Calculated properties

Q: What does r2SCANh give for LaCuS2 (lanthanum copper sulfide) [P2_1/c, monoclinic]?
A: The calculated band gap is 2.20 eV.

Task: estimate the DFT-HSE06 result for Rb2SnH6 (rubidium tin hydride) [Fm-3m, cubic].
Answer: calculated band gap 2.42 eV

Task: estimate the DFT-r2SCAN result for TaMnFeBe intermetallic [F-43m, cubic].
Answer: calculated band gap 0.00 eV

Q: What does r2SCANh give for MgTlBi intermetallic [Pnma, orthorhombic]?
A: The calculated band gap is 0.24 eV.

Task: estimate the DFT-r2SCAN result for EuZn2Al2 [I4/mmm].
Answer: calculated band gap 0.00 eV

Task: estimate the DFT-HSE06 result for ScAsO4 [P2/c, monoclinic].
Answer: calculated band gap 4.55 eV

Task: estimate the DFT-HSE06 result for RbInSe2 (rubidium indium selenide) [I-42d, tetragonal].
Answer: calculated band gap 2.18 eV

Q: What does DFT-r2SCAN give for RaSn2 [P-3m1]?
A: The calculated band gap is 0.21 eV.

Task: estimate the DFT-r2SCAN result for CaGeSe2 [R-3m, rhombohedral].
Answer: calculated band gap 1.65 eV

Q: What does r2SCAN+rVV10 give for Hf3Se2S4 [C2/m, monoclinic]?
A: The calculated band gap is 1.11 eV.

Task: estimate the DFT-r2SCAN result for Ba2AcTaO6 (barium actinium tantalum oxide) [C2/m, monoclinic].
Answer: calculated band gap 4.12 eV

Task: estimate the DFT-HSE06 result for Al3CaGeS5 [P-3m1, trigonal].
Answer: calculated band gap 1.05 eV

Task: estimate the r2SCAN+D4 result for Ge3HS5Cl [P1].
Answer: calculated band gap 3.25 eV

Task: estimate the DFT-HSE06 result for Ca2FeH6 (calcium iron hydride) [Fm-3m, cubic].
Answer: calculated band gap 3.91 eV

Q: What does DFT-r2SCAN give for Li2Ba2Pt13Ga2 intermetallic [C2/m, monoclinic] (spin-restricted)?
A: The calculated band gap is 0.00 eV.

Q: What does DFT-HSE06 give for BaZrSe3 (barium zirconium selenide) [P-1, triclinic]?
A: The calculated band gap is 2.57 eV.

Task: estimate the DFT-r2SCAN result for Tl4PbO3 (thallium lead oxide) [P3m1, trigonal].
Answer: calculated band gap 0.71 eV

Task: estimate the DFT-HSE06 result for PbPd2O6 (lead palladium oxide) [P-31m, trigonal].
Answer: calculated band gap 2.21 eV

Task: estimate the DFT-HSE06 result for VReCl6 (vanadium rhenium chloride) [P-31m, trigonal].
Answer: calculated band gap 1.32 eV

Task: estimate the DFT-HSE06 result for ordered CdSe0.5S0.5 [P3m1, trigonal].
Answer: calculated band gap 1.68 eV

Task: estimate the DFT-HSE06 result for Ag2SrSiSe4 [I-42m, tetragonal].
Answer: calculated band gap 0.95 eV

Task: estimate the DFT-HSE06 result for CaHfO3 [Pnma].
Answer: calculated band gap 5.49 eV

Q: What does DFT-HSE06 give for BeCN2 [Cmc2_1, orthorhombic]?
A: The calculated band gap is 5.22 eV.

Task: estimate the DD-RSH-CAM result for LiAlH4 (lithium aluminum hydride) [I-4, tetragonal].
Answer: calculated band gap 9.04 eV